* regular Ge-Ge bond with added NH near the interface of nitrided GeO2 on Ge(001), located in Ge, interface 2 at a distance of 1.1 Å: HISS (remark: one site in one model; a lower structure may be missing; the defect moves or rebonds away from this site; not checked against measurements) passivation energy relative to molecular N<sub>2</sub> and H<sub>2</sub>, E<sub>F</sub> at Ge mid-gap, negative when exothermic -0.22 eV, passivation energy E<sub>pass</sub> (NH<sub>3</sub> in, H<sub>2</sub> out, negative = exothermic) at midgap Fermi level of Ge 1.01 eV